formula	space group	system	method	remark	result
NiCu2Al	R-3m	-	DFT (PBE)	-	electronic DOS in a window of about ±0.2 eV centered on the Fermi energy 0.632 states/eV per atom; avg. Fermi velocity v$_F$ 4.194 10⁵ m/s; orientationally averaged unscreened plasma frequency 5.580 eV; Drude ħω_p (ab-plane component) 6.019 eV; Drude plasma frequency for light polarized along c 4.578 eV; direction-averaged resistivity scaling figure of merit (ρ$_{0λ}$) 8.376 10⁻¹⁶ Ω m²
tetragonal La$_2$TiBiO$_6$	P4/mmm, no. 123	-	DFT (PBEsol)	-	ΔH$_f$ -2.37 eV/atom
trigonal ordered In$_{0.5}$Ga$_{0.5}$P	P3m1, no. 156	+1% uniaxial strain along [0001]	CHGNet 0.3.0 (machine-learned potential)	-	ΔE vs. the undeformed cell 0.327 meV per atom; longitudinal stress in uniaxial tension (+) or compression (−) 0.486 GPa
orthorhombic aluminum niobate	Cmmm, no. 65	-1% biaxial strain in the (001) plane	DFT (PBE)	-	V/N 10.4 Å^3/atom
cubic Na$_3$CaLaSe$_4$	P$\bar{4}$3m, no. 215	-	DFT (PBE)	-	direction-averaged hole mass m$_h$ (harmonic mean) 1.381 m₀
orthorhombic HfGeSi	F222, no. 22	-	PET-OMat-S (machine-learned potential)	-	Voigt–Reuss–Hill shear modulus 84.11 GPa; aggregate Young's modulus Y (VRH) 205.7 GPa
monoclinic KLiNb$_2$O$_6$	C2, no. 5	-	DFT (PBEsol)	doubtful	direction-averaged hole mass m$_h$ (harmonic mean) 1.713 m₀
trigonal Ga$_2$AlAsSb$_2$	P3m1, no. 156	+1.5% biaxial strain in the (0001) plane, other dimensions held	DFT (PBEsol)	-	lowest optical-branch frequency at the BZ center (negative for an imaginary mode) 41.89 cm^-1